Within r²SCAN+rVV10, the reaction Si-CH3 + NH3 → Si-NH2 + CH4 of one molecule with one Si-CH3 bond in OSG (SiCOH) with one methyl group per three Si atoms (modeled as Si$_{30}$C$_{10}$O$_{55}$H$_{30}$) (at one 1.83 Å bond picked for a low product, with the attacked Si bonded to 3 O and 1 C, and the leaving C to 3 H and 1 Si at angles of 109°, 112° and 113° to the bond, before the molecule comes) (remark: the glass is a bond-switching model) is found to have a Bader charge of the attacked Si of 3.15 e and a Bader charge of the leaving C of -0.79 e.

Within r²SCAN+rVV10, the reaction Si-N + HCl → Si-Cl + H-N of one molecule with one Si-N bond in hydrogenated amorphous silicon carbonitride (SiCN:H) with 39% H (modelled as Si36N22C28H54) (at one 1.77 Å bond picked for a low transition state, with the attacked Si bonded to 1 H, 1 N and 2 C, and the leaving N to 1 H and 2 Si at angles of 114° and 121° to the bond, in the product) (remark: the glass is a bond-switching model) is found to have a Bader charge of the attacked Si of 2.75 e, a Bader charge of the leaving N of -1.61 e, a Bader charge of the molecule's Cl of -0.77 e and a Bader charge of the transferred H of 0.41 e.

The reaction Si-CH3 + CH3OH → Si-OCH3 + CH4 of one molecule with one Si-CH3 bond in amorphous organosilicate dielectric (SiCOH) averaging 0.67 methyl groups per silicon atom (simulated as Si$_{27}$C$_{18}$O$_{45}$H$_{54}$) (reactant complex at a single typical site: bond length 1.85 Å, Si under attack with 3 O and 1 C neighbors, departing C with 3 H and 1 Si neighbors at 111°, 111° and 111° to the bond) was studied in r²SCAN+rVV10 (remark: the glass is a bond-switching model), where its Bader charge of the attacked Si equals 3.16 e, its Bader charge of the leaving C equals -0.79 e, its Bader charge of the molecule's O equals -1.20 e and its Bader charge of the transferred H equals 0.63 e.

The reaction Si-N + H2O → Si-OH + H-N of one molecule with one Si-N bond in amorphous SiN:H network in which H makes up 20% of the atoms (Si$_{44}$N$_{62}$H$_{26}$ cell) (initial state with the molecule next to one typical site: 1.8 Å bond, target Si with 4 N neighbors, leaving N with 3 Si neighbors, angles to the bond 113° and 140°) was studied in r²SCAN+rVV10 (remark: the glass is a bond-switching model), where its Bader charge of the attacked Si equals 3.08 e, its Bader charge of the leaving N equals -2.30 e, its Bader charge of the molecule's O equals -1.30 e and its Bader charge of the transferred H equals 0.63 e.

The reaction Si-N + H2 → Si-H + H-N of one molecule with one Si-N bond in amorphous SiOCN (hydrogen content 11 at.%, cell composition Si$_{40}$O$_{40}$N$_{18}$C$_{10}$H$_{14}$) (at one 1.75 Å bond picked for a low product, with the attacked Si bonded to 2 O and 2 N, and the leaving N to 3 Si at angles of 125° and 126° to the bond, in the product) was studied in r²SCAN+rVV10 (remark: the glass is a bond-switching model), where its Bader charge of the attacked Si equals 3.07 e, its Bader charge of the leaving N equals -2.02 e, its Bader charge of the molecule's attacking H equals -0.64 e and its Bader charge of the transferred H equals 0.48 e.

The reaction Si-C + NH3 → Si-NH2 + H-C of one molecule with one Si-C bond in organosilicate glass (SiCOH) with CH2 as a quarter of its bridges (modelled as Si32C16O48H32) (at one 1.88 Å bond picked for a low transition state, with the attacked Si bonded to 1 O and 3 C, and the leaving C to 2 H and 2 Si at angles of 103°, 112° and 120° to the bond, before the molecule comes) was studied in r²SCAN+rVV10 (remark: the glass is a bond-switching model), where its Bader charge of the attacked Si equals 2.91 e and its Bader charge of the leaving C equals -1.43 e.

Within r²SCAN+rVV10, the reaction Si-H + HF → Si-F + H2 of one molecule with one Si-H bond in hydrogenated amorphous silicon carbonitride (a-SiCN:H, 21 at.% H, Si$_{46}$N$_{32}$C$_{26}$H$_{28}$ cell) (at one 1.47 Å bond picked for a low transition state, with the attacked Si bonded to 1 H, 2 N and 1 C, and the leaving H to 1 Si, before the molecule comes) (remark: the glass is a bond-switching model) is found to have a Bader charge of the attacked Si of 2.86 e and a Bader charge of the leaving H of -0.67 e.

The reaction Si-O + H2 → Si-H + H-O of one molecule with one Si-O bond in HfSiO$_{4}$ glass (at one 1.65 Å bond picked as typical, with the attacked Si bonded to 4 O, and the leaving O to 1 Si and 2 Hf at angles of 95° and 127° to the bond, in the product) was studied in r²SCAN+rVV10 (remark: a learned potential made the glass; other bonds change too), where its Bader charge of the attacked Si equals 3.13 e, its Bader charge of the leaving O equals -1.33 e, its Bader charge of the molecule's attacking H equals -0.69 e and its Bader charge of the transferred H equals 0.63 e.

Within r²SCAN+rVV10, the reaction Si-O + H2 → Si-H + H-O of one molecule with one Si-O bond in amorphous SiO$_{2}$ network averaging 1/6 OH group per Si atom (model stoichiometry Si$_{36}$O$_{75}$H$_{6}$) (in the transition-state structure for one 1.63 Å bond of the attacked SiO4 unit, selected for a low-energy TS, the leaving O bridging 2 Si at an angle of 138°) (remark: the glass is a bond-switching model) is found to have a Bader charge of the attacked Si of 3.22 e, a Bader charge of the leaving O of -1.54 e, a Bader charge of the molecule's attacking H of -0.48 e and a Bader charge of the transferred H of 0.44 e.

Within r²SCAN+rVV10, the reaction Si-O + H2 → Si-H + H-O of one molecule with one Si-O bond in amorphous Si$_{36}$F$_{8}$O$_{68}$ representing fluorosilicate glass (SiOF) with 7 at.% F (at one 1.62 Å bond picked for a low transition state, with the attacked Si bonded to 1 F and 3 O, and the leaving O to 2 Si at an angle of 122° to the bond, with the molecule beside it, before it reacts) (remark: the glass is a bond-switching model) is found to have a Bader charge of the attacked Si of 3.27 e, a Bader charge of the leaving O of -1.62 e, a Bader charge of the molecule's attacking H of 0.01 e and a Bader charge of the transferred H of 0.00 e.

Within r²SCAN+rVV10, the reaction Si-O + HF → Si-F + H-O of one molecule with one Si-O bond in BPSG (Si$_{28}$B$_{6}$P$_{4}$O$_{75}$ model, Si:B:P = 14:3:2) (at the TS for cleavage of one typical Si–O bond (length 1.62 Å, Si–O–Si angle 143°, Si center bound to 4 O, departing O to 2 Si)) (remark: the glass is a bond-switching model; the highest of 2 saddles) is found to have a Bader charge of the attacked Si of 3.28 e, a Bader charge of the leaving O of -1.56 e, a Bader charge of the molecule's F of -0.81 e and a Bader charge of the transferred H of 0.69 e.

Within r²SCAN+rVV10, the reaction Si-Si + HF → Si-F + H-Si of one molecule with one Si-Si bond in amorphous SiO_x (x = 1.5) in a supercell of composition Si$_{44}$O$_{66}$ (at one 2.37 Å bond picked for a low product, with the attacked Si bonded to 3 O and 1 Si, and the leaving Si to 2 O and 2 Si at angles of 99°, 109° and 117° to the bond, with the molecule beside it, before it reacts) (remark: the glass is a bond-switching model) is found to have a Bader charge of the attacked Si of 2.21 e, a Bader charge of the leaving Si of 1.97 e, a Bader charge of the molecule's F of -0.81 e and a Bader charge of the transferred H of 0.76 e.